First-principles data

r²SCAN-D4//ωB97X-D3(BJ) run on gas-phase removal of the THF ligand from Pt(CO)2(thf) to give bare Pt(CO)2, thf: tetrahydrofuran (remark: not checked against measurements) finished: bond cleavage energy at 0 K = 0.44 eV